First-principles data

Calculations on the Rh(Si) defect in 4H-CSi (4H polytype, charge +1, on the Si site with 4 C at 1.89 to 1.90 Å, atom: Si with 4 C at 1.88 to 1.90 Å, 3.1 Å from the defect) with r²SCAN yield a QTAIM atomic charge of Si in the ground state of 2.72 e and a Δq_Bader(Si) relative to the pristine bulk of -0.01 e.
With ωB97M-V//ωB97X-D3(BJ), we obtain for the gas-phase dissociation LaEt2(OH)⁻ → LaEt2⁻ (rearranged) + OH (remark: not checked against measurements) a dissociation energy D_0 of 5.08 eV.
With r²SCAN, we obtain for C on N's site next to C on N's site in BN [F-43m] (charge 0, atom: C with 4 B at 1.56 to 1.73 Å, part of the defect) a QTAIM atomic charge of C in the ground state of -1.96 e.
With r²SCAN, we obtain for fcc Cu Σ5(210)[001] STGB (Al on a host site at the boundary) (0.14 nm² of boundary per Al atom, tensile test along the boundary normal at T = 0 K, in-plane lattice constants held fixed, 30-site bicrystal, shortest in-plane dimension 3.6 Å, boundary separation 12 Å) (remark: not checked against measurements; too small to tell from the scatter between runs) a segregation-induced change in ideal GB tensile strength relative to the clean GB of 1.7 %.